Computed values

[ωB97M-V/SMD//B3LYP-D4 with no outer waters] aqueous [Ru(CH2N5)2(H2O)4], octahedral, singlet, ligand bound by 2 ring N; ligand, in any protonation state: 5-aminotetrazolate: intrinsic atomic orbital (IAO) charge of the Ru atom = 0.82 e, mean intrinsic atomic orbital charge per 5-aminotetrazolate ligand = -0.66 e, mean q_IAO per H₂O ligand = 0.13 e, most positive H atomic charge (IAO) = 0.432 e
[ωB97M-V/SMD//B3LYP-D4 with no outer waters] [Ru(NO₃)(OH)₃(H₂O)₂] in water, octahedral, triplet, ligand bound by 1 O; ligand, in any protonation state: nitrate: intrinsic atomic orbital (IAO) charge of the Ru atom = 1.64 e, sum of IAO partial charges over the atoms of the NO₃ ligand = -0.72 e, mean IAO charge of the hydroxo ligands = -0.42 e, mean q_IAO per H₂O ligand = 0.16 e, most positive H atomic charge (IAO) = 0.447 e, spin density condensed to the ruthenium atom = 1.59